DFT results

[Meep, on r²SCAN+U with the gap of HSE06] CuPdO3 (space group P-1): extinction ratio of the wire grid at 248 nm = 34.7 dB, wire-grid transmittance T at λ = 248 nm = 45 %
[Meep, on r²SCAN+U with the gap of HSE06] CuPtO2 (space group Pmna): extinction ratio of the wire grid at 248 nm = 24.7 dB, wire-grid transmittance T at λ = 248 nm = 45 %